Computed values

Crystal  System  Theory  Remark  r(Mo···F) of the scissile bond in the transition structure [Å]  ν_imag of the transition state (magnitude, slab frozen) [cm^-1]  net adsorbate charge at the transition state from Bader analysis [e]  Zero-point energy correction to the forward activation energy [eV]
the reaction MoF6* → MoF5* + F* on Mo(321) precovered with 5.4 CH3 per nm²  1.11 nm² cell  rev-vdW-DF2  further bonds break past the saddle  2.52  59  -2.04  -0.01